{"formula": "SnO2(101) covered by Zn(0001)", "xc": "r2SCAN+rVV10", "remark": "this method failed its lab check", "interfacial cleavage energy [J/m2]": 1.12, "work of adhesion (capped at twice the metal surface energy) [J/m2]": 1.12, "Young–Dupré contact angle [°]": 21}
{"formula": "P-62m CaAgAs(0001) on Immm Sr2PdO3(001)", "xc": "r2SCAN+rVV10", "work of separation (WoS) [J/m2]": 0.63, "minimum interfacial distance [Å]": 2.27, "dipole potential step across the interface [eV]": 0.40}
{"formula": "CuI(110) [F-43m]/InAs(110) [F-43m] interface", "xc": "r2SCAN+rVV10", "interfacial separation energy per unit area [J/m2]": 0.87, "minimum distance across the interface [Å]": 2.32, "potential energy step across the interfacial dipole layer [eV]": 0.09}
{"formula": "P21/m HfSe3(001) on I4/mcm RbN3(001)", "xc": "r2SCAN+rVV10", "work of separation (WoS) [J/m2]": 0.19, "minimum interfacial distance [Å]": 3.41, "dipole potential step across the interface [eV]": 2.33}
{"formula": "PtSi(011) covered by W(110)", "xc": "r2SCAN+rVV10", "interfacial cleavage energy [J/m2]": 3.79, "work of adhesion (capped at twice the metal surface energy) [J/m2]": 3.79, "Young–Dupré contact angle [°]": 92, "separation between the metal and substrate slabs [Å]": 1.89}
{"formula": "Ag(001) on ZnF2(100) (rutile structure)", "xc": "r2SCAN+rVV10", "remark": "this method failed a lab check: a work of adhesion's change between two substrates", "interfacial cleavage energy [J/m2]": 0.47, "work of adhesion (capped at twice the metal surface energy) [J/m2]": 0.47, "Young–Dupré contact angle [°]": 130}
{"formula": "Pt5Se4(001) [P2_1/c]/W(110) [Im-3m] interface", "xc": "r2SCAN+rVV10", "work of separation (WoS) [J/m2]": 2.79, "minimum interfacial distance [Å]": 2.60, "junction contact potential [eV]": 0.49}
{"formula": "HfSi(210) [Pnma]/Ga2O3(01-12) [R-3c] interface", "xc": "r2SCAN+rVV10", "remark": "this method failed a lab check: work of separation", "work of separation (WoS) [J/m2]": 1.91}